## first transition state in the aqueous cleavage of the Si-Cl bond of Si(SiH3)3-Cl (a cluster model of silicon after a halogen's etch) by HF2⁻, 3 further explicit waters, etchant at 1 mol/L, associative path; at this point: Si-F forms
ωB97M-V/SMD//B3LYP-D4 results
Si-Cl Wiberg bond order (bond to the leaving group): 0.61
intrinsic atomic orbital charge on the central Si: 0.29 e
intrinsic atomic orbital charge on the leaving Cl: -0.51 e
Si-F Wiberg bond order (forming bond): 0.17